Task: estimate the DFT-PBE result for the (110) surface of alpha-chromium (film 22.1 angstroms in thickness) (remark: doubtful).
Answer: surface energy 3.25 J/m2
Experiment gives Cr (bcc, Im-3m) a mean surface energy of 2.2 J/m².

Q: What does DFT-PBEsol give for the (010) surface of BiSbSTe₂ in Pm, #6 (film 6.3 angstroms in thickness)?
A: The surface energy is 0.45 J/m2.